clean TaC(100) surface with an adsorbed Ru_4 cluster, most stable isomer not lying flat on the surface by r²SCAN+rVV10 -> shortest Ru-Ru internuclear distance in the cluster 2.42 Å, shortest distance to a surface C atom 1.92 Å, total Bader charge of the cluster -0.79 e, net spin magnetization of the cluster by Hirshfeld partitioning 3.8 Bohr magnetons, adhesion energy from a single-point free-cluster reference at the supported geometry (positive if bound) 11.36 eV
a-HfO2 with a surface OH coverage of 6.7 per nm², reaction O-H* + Ru(EtCp)(NC4H4) → O-Ru(EtCp)* + pyrrole (Ru(EtCp)(NC4H4) = (ethylcyclopentadienyl)(pyrrolyl)ruthenium), lateral cell area: 1.19 nm² by ωB97M-V//r²SCAN+rVV10 (remark: not checked against measurements; one patch of a glass that a learned potential made) -> ΔE, separated reactants → adsorbed products -0.08 eV, reaction energy from the separated reactants to the separated products 0.50 eV, reaction energy from the separated reactants to the separated products, with the surface annealed 0.31 eV, gaseous product desorption energy 0.58 eV
bimolecular oxidative-addition reaction between Pt(CH3)2(g) and NH3(g) producing PtH(CH3)2(NH2)(g) by PBE0-D3(BJ)//ωB97X-D3(BJ) (remark: the same calculation in ωB97M-V missed its lab check on transition metals' reaction enthalpies; a species has a lower, rearranged form) -> molar reaction enthalpy Δ_rH at T = 298 K 15.1 kJ/mol
NH2-functionalized (101) face of α-cristobalite SiO2 (4.9 groups/nm²), band of the symmetric N-H stretch of weakly hydrogen-bonded NH2 bonded to Si (the higher in wavenumber of 2 such; 3 modes per cell) at the reacting site before the step N-H* + HfCl4 → N-HfCl3* + HCl, lateral cell size 1.6 nm² by r²SCAN+rVV10 (remark: such values missed their lab check in r2SCAN+rVV10; one of several forms of this termination; rough for a hydrogen-bonded group) -> Morse-estimated fundamental ν_01 3296 cm-1
wurtzite Al0.75Sc0.25N alloyed with In at 2.08% of the cation sites, stress-free, single Al35Sc12InN48 special quasirandom structure, collective polarization reversal through the hexagonal-BN-like intermediate by r²SCAN+rVV10 -> volume per cation at the transition state 21.55 Å3, saddle-point c/a ratio 1.289, calculated energy gap (at the transition state) 2.34 eV
*CH3C(O)CHC(CH2)O + *O → *CH2C(O)CHC(CH2)O + *OH on Rh(111) by harmonic transition-state theory on optB88-vdW//rev-vdW-DF2 (remark: the same calculation in rev-vdW-DF2 missed its lab check on barriers; the barrier may be too low, as DFT didn't follow the whole path) -> log10 k_fwd (s⁻¹ per site, unit coverages) at 200 °C 3.4, log10 k_fwd (s⁻¹ per site, unit coverages) at 300 °C 4.9, log10 k_fwd (s⁻¹ per site, unit coverages) at 400 °C 5.9, log10 of the reverse rate constant in s⁻¹ at 300 °C, per site at unit coverages 5.2
the reaction Ta(CH3O)5* → Ta(CH3O)4* + CH3O* on Al-terminated Al3Ta(110) precovered with 17.2 Al per nm², 1.86 nm² cell by harmonic transition-state theory on r²SCAN+rVV10//rev-vdW-DF2 (remark: the same calculation in rev-vdW-DF2 missed its lab check on clean surfaces' barriers; the barrier may be too high, as the path starts above the reactants' lowest state; may be too fast, as any rise to the separated fragments isn't counted) -> log10 k_f(200 °C) in s⁻¹ 2.0, log10 k_f(300 °C) in s⁻¹ 3.6, log10 k_f(400 °C) in s⁻¹ 4.7, base-10 logarithm of the reactive sticking coefficient at 300 °C 0.0
NO adsorbed on TiN(111), with a full layer of O in the places of the next N, coverage 1.08 per nm², intact by RPBE (remark: an idealized termination; a bond of the surface opens) -> shortest adsorbate–surface N–Ti distance 1.90 Å